DFT results

| crystal | symmetry | system | functional | remark | result |
|---|---|---|---|---|---|
| trigonal GaB3As3P | P3m1 | - | HSE06 hybrid DFT | - | average DOS within approximately ±0.2 eV of the Fermi level 0.059 states/eV per atom |
| hexagonal BaCu2 | P6/mmm | - | r2SCAN meta-GGA | - | elastic modulus C13 29.39 GPa; elastic modulus C33 59.83 GPa; elastic modulus C44 20.76 GPa; Poisson's ratio (Hill) 0.300; isotropic aggregate V_P 3.413 km s⁻¹; aggregate shear-wave velocity V_S 1.825 km s⁻¹ |
| monoclinic Au2AgCuIn2 | C2 | - | MACE-MPA-0 (machine-learned potential) | - | formation energy -0.1 eV atom⁻¹ |
| orthorhombic TiW2C2 | Immm | - | HSE06 hybrid DFT | - | theoretical bandgap 0.0 eV |
| β-trisilicon tetranitride | - | - | PET-OMAD-S (machine-learned potential) | - | min. optical phonon freq. at Γ (imag. as negative) 172.5 cm-1 |
| orthorhombic CsRbIBr | Imm2 | - | PET-MAD-S 1.6 (machine-learned potential) | - | bulk modulus B 10 GPa |
| Mo3SnS7Te | P3m1 | - | OFR2 | - | theoretical bandgap 0.0 eV |
| monoclinic LaY2CuO6 | Pm | - | HSE06 hybrid DFT | doubtful: it includes the strain energy of another functional's geometry | energy of mixing ΔE_mix (reference states: La3CuO6 and Y3CuO6, both in space group P2/m) 28.77 meV/atom |
| VSb2 | I4/mcm | -1% biaxial strain in the (110) plane | r2SCAN meta-GGA | - | average DOS within approximately ±0.2 eV of the Fermi level 0.698 states/eV per atom; elastic strain energy 2.929 meV/atom; mean in-plane stress σ_∥ (positive = tensile) -2.430 GPa |
| tetragonal PtCuGa2 | I-4m2 | - | HSE06 hybrid DFT | - | theoretical bandgap 0.0 eV |
| orthorhombic Zr2CO | Pmma | - | DFT (PBEsol) | - | formation energy -1.8 eV atom⁻¹ |
| orthorhombic LaRu2P2 | Fmmm | - | r2SCAN-L | - | V/N 18 A^3/atom |